DFT results

Formula	Symmetry	Theory	Volume per atom [Å3/atom]
La2MgTe4	No. 122	r2SCAN+rVV10	31.4
Fr2BaAm2O7	No. 139	DFT (r2SCAN)	19.2
BaSn2O3	No. 34	DFT (r2SCAN)	21.4
Cs4InBr7	No. 5	r2SCAN+rVV10	41.8